First-principles data

When AuAgZn2 (Fm-3m) (+2.4% biaxial strain in the (001) plane) is calculated with DFT-PBEsol, the wavenumber of the lowest-lying optical phonon at the Brillouin zone centre (negative if imaginary) is 90.28 cm^-1.